Computed values

underdense amorphous InGaZnO4 of density 5.53 g/cm³, O atom (bonded to 3 In and 1 Zn; 2.37 Å from the defect) at an O vacancy holding one H (charge +1; as H on metal; the missing O was bonded to 3 In and 1 Ga; nearest metals Ga at 1.9 Å, In at 2.3 Å, In at 2.4 Å, In at 2.5 Å and In at 3.0 Å)
functional: r²SCAN
remark: not checked against measurements; a learned potential made the glass; without the cell's charged background, about 0.2 eV higher per unit of positive charge; with the core hole its sign may differ
initial-state contribution to the O 1s binding energy shift from the average over O atoms in the defect-free film: 0.28 eV
initial-state O 1s core-level binding energy shift relative to the same atom in the defect-free structure: 0.51 eV